Calculated properties

ZrPtZn (P-62m), on the lattice of ZrPtAl by DFT-r2SCAN (remark: doubtful: it relaxed to a cell whose proportions differ from the given one's by over 8%; without LO-TO splitting) => highest Γ-point phonon frequency 199 cm⁻¹
tetragonal MoWLu$_2$ (P4mm) by DFT-r2SCAN => (ρλ)_ab 10.87 10⁻¹⁶ Ω m², ρλ along the c-axis 17.80 10⁻¹⁶ Ω m²
orthorhombic AlGa$_4$P$_4$As (Imm2), (010) in-plane biaxial strain of +1.6% by DD-r²SCANH => calculated E$_g$ (direct) 2.146 eV
BaMgPd2Zn (I-4m2) by DFT-r2SCAN => calculated E$_{gap}$ 0.00 eV
tetragonal Ga$_2$AlPAs$_2$ (I-4m2), uniaxial strain ε = +3% along [100] by GFN1-xTB (tight binding) => atomic volume 23.0 A^3/atom
monoclinic GaInSbP (Cm) by DFT-PBEsol => atomic volume 26.6 A^3/atom
cubic AlRb$_3$H$_6$ (Fm-3m) by PET-OMat-S (machine-learned potential) => atomic volume 17.6 A^3/atom
tetragonal MgCs$_2$H$_4$ (I4/mmm), (100) in-plane biaxial strain of -1.2% by DFT-r2SCAN (remark: without LO-TO splitting) => highest Γ-point phonon frequency 1072 cm⁻¹